First-principles data

| Compound | System | Functional | Remark | Zr 3d5/2 relative binding energy (substrate line set to zero) [eV] | ΔBE_initial(Zr 3d5/2) vs. substrate peak [eV] | Final-state contribution to the Zr 3d5/2 core-level shift relative to the substrate peak [eV] |
|---|---|---|---|---|---|---|
| bare monoclinic-phase ZrO2 (-111) substrate | surface Zr atom (bonded to 7 O, and to O of the adsorbate; 1.4 Å below the adsorbate-free surface's top heavy atom) beside reacted SiMe3(OMe) (split into C3H9Si (on O) and CH3O (on Zr)), surface coverage 0.75 nm⁻² | r2SCAN ΔSCF on r2SCAN+rVV10 geometries | its lab check passed, but had no case like this; other products may be lower; less sure for a transition metal in a compound | -0.29 | -0.35 | 0.06 |